Calculated properties

formula  system  theory  remark  d(N_ads–H_surf), shortest [angstrom]  total Bader charge of the adsorbed molecule [e]
amorphous HfO₂ surface with an OH density of 6.7 nm⁻²  (diethylamino)trimethylsilane adsorbed, in-plane cell area 1.19 nm²  r2SCAN+rVV10  one patch of a glass that a learned potential made  1.87  0.04